Calculated properties

r²SCAN+D3(BJ)-ATM run on tetragonal Ti-Nb-Mo compound Ti2Nb5Mo (space group I4/mmm), (100) facet, 6.8 Å film finished: density of electronic states g(E) within roughly 0.2 eV on either side of the Fermi level = 1.223 states/eV per atom